Q: What does DFT (PBEsol) give for Cs2AlInC4O12 in P-1 (on the lattice of Cs2AlGaC4O12) (remark: doubtful)?
A: The harmonic mean of the directional hole effective masses is 3.677 m₀.

Q: What does DFT (r2SCAN) give for rhombohedral Al2B3P4As in R3m, rhombohedral?
A: The harmonic mean of the directional hole effective masses is 0.396 m₀.

Q: What does DFT (PBEsol) give for rhombohedral AlInS3 in R3c, rhombohedral?
A: The harmonic mean of the directional hole effective masses is 0.654 m₀, the GH is 39.22 GPa, the Young's modulus E in the Hill approximation is 102.5 GPa, the C11 is 153.7 GPa and the C12 is 72.65 GPa.

Q: What does DFT (PBEsol) give for BaZnO2 in P3121 (+2% uniaxial strain along [0001], other dimensions held)?
A: The harmonic mean of the directional hole effective masses is 2.123 m₀, the energy difference ΔE with respect to the unstrained lattice is 2.330 meV per atom and the stress along the uniaxial loading direction (positive for tension) is 2.491 GPa.